Ta impurity at the (20-21) symmetric tilt boundary with [1-210] tilt axis in hexagonal close-packed Ru, X_Ru substitutional at the GB, distance to GB plane 3.5 Å, one X atom per 0.72 nm² / r²SCAN (remark: this method missed its lab check) / segregation energy from a substitutional site in bulk Ru (negative if bound): 0.00 eV